Calculated properties

1. NbW2Al (I4/mmm): HSE06 calculated band gap 0.0 eV
2. SrMg2Hg6 (Immm), +3.6% biaxial strain in the (001) plane, other dimensions held: PBEsol calculated band gap 0.0 eV
3. Lu3C2 (P-3m1), in the Sc3C2 lattice: OFR2 calculated band gap 0.0 eV
4. Al4Sb3Se (Cmmm): SCAN calculated band gap 0.0 eV
5. RuGaCl6 (R-3), +3% (0001) biaxial strain: PBEsol+DMFT calculated band gap 0.4 eV
6. Ti6NbAl5 (Cmmm): rVV10 calculated band gap 0.0 eV
7. MnCo2Al3 (P4/mmm): PBEsol+DMFT calculated band gap 0.0 eV
8. Ba6MgPbO2 (Fm-3m), +2% biaxial strain in the (001) plane, other dimensions held: HSE06 calculated band gap 0.0 eV
9. LaPdSi2 (Cmcm), +2.25% equibiaxial strain in (001), other strain components zero: HSE06 calculated band gap 0.0 eV
10. Nb2Ru3Mo4 (P-3m1): HSE06 calculated band gap 0.0 eV
11. B20 CrGe (P213), -3% biaxial strain in the (001) plane: WC calculated band gap 0.0 eV
12. NbTe4 (P4/mcc), +0.75% biaxial strain in the (100) plane: HSE06 calculated band gap 0.0 eV [lab value: unstrained NbTe4 (P4/mcc): band gap = 0 eV (metallic, no gap)]
13. Sr2BiNbO6 (C2/m): DD-RSH-CAM calculated band gap 3.6 eV
14. Li3NbO4 (I-42m), in the Li3VO4 lattice: r2SCAN-L calculated band gap 5.4 eV
15. LiIn2Te3I (Cm): HSE06 calculated band gap 2.0 eV
16. Mg7S5SeTe (R3m): LDA (remark: doubtful: the gap is so narrow that the bands may be crossed or inverted) calculated band gap 0.0 eV